DFT results

According to r2SCAN on r2SCAN+rVV10 geometries, a surface N atom (bonded to 2 H and 2 Si; donating 2 H bonds to N; 1.4 Å below the adsorbate-free surface's top heavy atom) beside the adsorbed product of the step N-H* + WCl5 → N-WCl4* + HCl on β-Si$_{3}$N$_{4}$(0001) surface with 6.0 NH$_{2}$ and 6.0 NH groups per nm² (at a coverage of 0.67/nm²) (remark: the product may have lower forms) has a ground-state Bader charge of N of -1.82 e and a Bader charge on core-ionised N, counting the hole's positive charge of -1.55 e.
According to r2SCAN, the N$_{\mathrm{i}}$-H$_{\mathrm{i}}$ associate in aluminium nitride (AlN) (charge 0, atom: N with 4 Al at 1.84 to 1.89 Å, 2.5 Å from the defect) has a ground-state Bader charge of N of -2.37 e and a shift in the QTAIM atomic charge of N from its value in the defect-free crystal of 0.03 e.
According to r2SCAN on r2SCAN+rVV10 geometries, an N atom (in C4H12NSi; bonded to H, C and Si; accepting an H bond from O) of the adsorbed product of the step O-H* + SiH2(NHtBu)2 → O-SiH2(NHtBu)* + tBuNH2 on amorphous SiO2 with 4.1 OH per nm² (coverage 0.69 per nm²) (remark: one small patch, and a learned potential made the glass; the surface is metastable, as it has a lower form; the product may have lower forms) has a ground-state Bader charge of N of -1.56 e, a Bader charge on core-ionised N, counting the hole's positive charge of -1.37 e and a Bader electrons gained by the adsorbate upon core-hole creation (overestimates the charge transfer) of 0.13.